Computed values

* MnFeCo(100) surface (Fmm2), 6.8 Å film: DFT-PBEsol (remark: doubtful) E_surf 2.76 J m⁻²
* Pb2SSe(11-20) surface (R-3m), 8.6 Å film: DFT-PBE E_surf 0.23 J m⁻²
* scheelite-type PbWO4 (I41/a), (001) surface, 6.1 Å film: PET-OMAD-S (machine-learned potential) E_surf 0.25 J m⁻²
* Li2ClF(110) surface (P4/mmm), 11.9 Å film: DFT-PBE (remark: doubtful: the cells may differ in a second way, such as a distortion that only some of them made, so their differences needn't come from the stated change) E_surf -0.12 J m⁻²
* Cs2SeBr6 (Fm-3m), (111) surface, 12.3 Å film: PET-MAD-S 1.6 (machine-learned potential) E_surf 0.08 J m⁻²
* NiFe (Pmma), (001) surface, 8.6 Å film: PET-OMat-S (machine-learned potential) E_surf 2.06 J m⁻²
* LiBO2 (I-42d), (110) surface, 7.4 Å film: DFT-PBE E_surf 0.72 J m⁻²
* β-PtI2(010) surface, 17.0 Å film: DFT-PBEsol E_surf 0.45 J m⁻²
* IrCo2Al(010) surface (Immm), 8.2 Å film: PW91 (remark: doubtful: it includes the strain energy of another functional's geometry) E_surf 1.81 J m⁻²
* CdInAlO4(11-20) surface (R3m), 5.0 Å film: DFT-PBE E_surf 0.90 J m⁻²
* Pt2Al3(0001) surface (P-3m1), 10.5 Å film: PET-OMat-S (machine-learned potential) E_surf 1.36 J m⁻²
* Ni3Ga2Sb2(001) surface (C2/m), 15.4 Å film: DFT (LDA) (remark: doubtful: it includes the strain energy of another functional's geometry) E_surf 0.78 J m⁻²
* SrCu2Sb2 (P4/nmm), (100) surface, 4.6 Å film: vdW-DF E_surf 0.60 J m⁻²
* W2MoSi6(110) surface (Fmmm), 5.9 Å film: DFT-PBE (remark: doubtful: it includes the strain energy of another functional's geometry) E_surf 2.53 J m⁻²
* GaBN2(11-20) surface (R3m), 7.2 Å film: PET-OMat-S (machine-learned potential) E_surf 0.80 J m⁻²
* Nb4Ta2C3(100) surface (C2/m), 8.1 Å film: DFT-PBE E_surf 3.47 J m⁻²
* BaSrHf2O6 (I-42m), (100) surface, 11.6 Å film: DFT-PBE (remark: doubtful: it includes the strain energy of another functional's geometry) E_surf 1.23 J m⁻²
* Si2CGe(100) surface (Pmn2_1), 8.6 Å film: DFT-r2SCAN (remark: doubtful: it includes the strain energy of another functional's geometry) E_surf 1.19 J m⁻²
* TaNbWC3 (I4mm), (110) surface, 8.8 Å film: PET-MAD-S 1.6 (machine-learned potential) E_surf 1.17 J m⁻²
* t-HfO2(100) surface, 3.5 Å film: DFT-r2SCAN E_surf 1.12 J m⁻²
* CuInSe2(11-20) surface (R3m), 8.2 Å film: DFT-r2SCAN (remark: doubtful: it includes the strain energy of another functional's geometry) E_surf 0.34 J m⁻²
* CaBeTiPb2(100) surface (P4/nmm), 4.5 Å film: DFT-r2SCAN (remark: doubtful: it includes the strain energy of another functional's geometry) E_surf 0.75 J m⁻²
* LiAuSn2 (P-3m1), (10-10) surface, 7.5 Å film: DFT-r2SCAN (remark: doubtful: it includes the strain energy of another functional's geometry) E_surf 0.55 J m⁻²
* Li2GaAlO4(010) surface (C2/m), 5.7 Å film: revPBE+D3(BJ) E_surf 2.36 J m⁻²
* PdNi(11-20) surface (R-3m), 8.0 Å film: DFT-PBE (remark: doubtful: it includes the strain energy of another functional's geometry) E_surf 1.89 J m⁻²
* Sr2MgB2S6(100) surface (C2/m), 9.7 Å film: PET-OMAD-S+D3(BJ) (machine-learned potential) E_surf 0.74 J m⁻²
* orthorhombic ZnGeN2 (Pna21), (100) surface, 5.4 Å film: DFT-PBEsol E_surf 1.56 J m⁻²
* orthorhombic CdSnO3(001) surface, 8.2 Å film: DFT-PBEsol E_surf 1.23 J m⁻²
* Nb2WMo2(110) surface (C2/m), 12.7 Å film: DFT-PBEsol E_surf 3.20 J m⁻²
* Ge2SiC (R3m), (11-20) surface, 8.8 Å film: DFT (LDA) E_surf 0.97 J m⁻²
* Mg3SSe2(100) surface (I-4m2), 4.1 Å film: PBE+D3(BJ) (remark: doubtful: it includes the strain energy of another functional's geometry) E_surf 0.62 J m⁻²
* FeTeSe (Pmn21), (100) surface, 7.4 Å film: DFT-PBE (remark: doubtful: it includes the strain energy of another functional's geometry) E_surf 1.00 J m⁻²